Calculated properties

We ran r²SCAN+rVV10 on Ba3ClInS4 (I4/mcm) and found that its hole mass (in the ab plane) is 2.1 m_e and its hole mass (along c) is 0.65 m_e.

When BaMnSe4Y (P-1) is calculated with r²SCAN+rVV10, the hole mass (along a) is 0.21 m_e, the hole mass (at 21° from [011]) is 6.2 m_e and the hole mass (at 8° from [01−1]) is 12 m_e.

We ran r²SCAN+rVV10 on AgCaTe3Y (C2/m) and found that its hole mass (along b) is 0.15 m_e, its hole mass (at 3° from c) is 0.87 m_e and its hole mass (at 3° from the normal to the bc plane) is 2.3 m_e.

We ran r2SCAN on Cu6F11O (P1) and found that its hole mass (at 4° from a) is 5.5 m_e and its hole mass (at 14° from the normal to the ac plane) is 38 m_e.

When CsLi2(OH)3 (P21/m) is calculated with r2SCAN, the hole mass (at 29° from a) is 4.7 m_e, the hole mass (at 29° from the normal to the ab plane) is 5.9 m_e and the hole mass (along b) is 15 m_e.

When K5AuO2Se (P4/mmm) is calculated with r²SCAN+rVV10, the hole mass (in the ab plane) is 2.8 m_e and the hole mass (along c) is 6.8 m_e.

We ran r²SCAN+rVV10 on C10H8O4 (P-1) and found that its hole mass (along a) is 1.7 m_e and its hole mass (at 4° from c) is 12 m_e.

When FePdSn2Ta2 (I-42d) is calculated with r2SCAN, the hole mass (in the ab plane) is 1.3 m_e and the hole mass (along c) is 12 m_e.

When CaLa2TiO6 (P21/c) is calculated with r2SCAN, the hole mass (at 13° from a) is 3.2 m_e, the hole mass (along b) is 4.1 m_e and the hole mass (at 13° from the normal to the ab plane) is 6.0 m_e.

We ran r²SCAN+U+rVV10 on CoF2·2H2O (P-1) and found that its hole mass (at 2° from a) is 36 m_e.

We ran r²SCAN+rVV10 on Br2IPb (C2/m) and found that its hole mass (along b) is 0.72 m_e and its hole mass (at 6° from a) is 28 m_e.

We ran r2SCAN on silver metagermanate (Cmc21) and found that its hole mass (along a) is 1.3 m_e, its hole mass (along c) is 4.5 m_e and its hole mass (along b) is 5.0 m_e.

We ran r2SCAN on CuFSSr (P4/nmm) and found that its hole mass (in the ab plane) is 0.92 m_e.

We ran r²SCAN+rVV10 on ordered Rb2.5K0.5Bi (P-6m2) and found that its hole mass (in the ab plane) is 2.3 m_e and its hole mass (along c) is 6.2 m_e.

We ran r2SCAN on O12Sb2Zn7 (C2/c) and found that its hole mass (at 3° from a) is 2.4 m_e and its hole mass (along b) is 2.5 m_e.

We ran r2SCAN on Na4O8Rh3Tl (R-3m) and found that its hole mass (in the ab plane) is 1.9 m_e and its hole mass (along c) is 6.0 m_e.

When Au2S4Sr (I41/a) is calculated with r2SCAN, the hole mass (in the ab plane) is 2.5 m_e and the hole mass (along c) is 1.9 m_e.

We ran r²SCAN+rVV10 on thallium(I) trithiocarbonate (C2/c) and found that its hole mass (at 18° from the normal to the ab plane) is 1.1 m_e, its hole mass (along b) is 1.2 m_e and its hole mass (at 18° from a) is 2.2 m_e.

When K3Bi3USe8 (R-3m) is calculated with r²SCAN+rVV10, the hole mass (in the ab plane) is 11 m_e.

When InK3La2S6 (C2/m) is calculated with r²SCAN+rVV10, the hole mass (along b) is 2.0 m_e, the hole mass (at 2° from a) is 2.0 m_e and the hole mass (at 2° from the normal to the ab plane) is 4.9 m_e.

When GaLaO6Po (P-31c) is calculated with r2SCAN, the hole mass (in the ab plane) is 3.2 m_e and the hole mass (along c) is 3.7 m_e.

When Cs2N6O18Th (P21/c) is calculated with r2SCAN, the hole mass (along b) is 38 m_e and the hole mass (at 2° from c) is 47 m_e.

We ran r²SCAN+rVV10 on C5H7ClN2O3S (P21/c) and found that its hole mass (at 2° from the normal to the bc plane) is 15 m_e and its hole mass (along b) is 36 m_e.

We ran r2SCAN on CuGeO3 (P21/c) and found that its hole mass (along b) is 4.6 m_e, its hole mass (normal to the ab plane) is 5.1 m_e and its hole mass (along a) is 26 m_e.

We ran r2SCAN on Br3Cu3P4S3 (Pnma) and found that its hole mass (along a) is 0.77 m_e, its hole mass (along b) is 1.6 m_e and its hole mass (along c) is 2.3 m_e.

We ran r²SCAN+rVV10 on Br5SrY (P21/m) and found that its hole mass (at 19° from the normal to the bc plane) is 1.4 m_e, its hole mass (at 19° from c) is 9.5 m_e and its hole mass (along b) is 11 m_e.

When AgZnGaSe3 (Cm) is calculated with r²SCAN+rVV10, the hole mass (along b) is 0.29 m_e, the hole mass (along c) is 2.0 m_e and the hole mass (normal to the bc plane) is 10 m_e.

When CsO8PdS2 (C2/m) is calculated with r2SCAN, the hole mass (along b) is 4.1 m_e and the hole mass (along a) is 14 m_e.

When I6O18TiTl2 (R-3) is calculated with r2SCAN, the hole mass (in the ab plane) is 5.9 m_e and the hole mass (along c) is 2.3 m_e.

When BaMnSe2 (P21/c) is calculated with r²SCAN+rVV10, the hole mass (at 3° from c) is 0.47 m_e, the hole mass (at 3° from the normal to the bc plane) is 3.7 m_e and the hole mass (along b) is 4.2 m_e.

When Bi2Li4Ra (R-3m) is calculated with r²SCAN+rVV10, the hole mass (in the ab plane) is 0.36 m_e and the hole mass (along c) is 1.2 m_e.

When ordered Rb0.5Na0.5I (R-3m) is calculated with r²SCAN+rVV10, the hole mass (in the ab plane) is 2.7 m_e and the hole mass (along c) is 2.7 m_e.